DFT results

* PbSn2ZnSe3S (space group #1): DFT (LDA) calculated E_gap 0.6 eV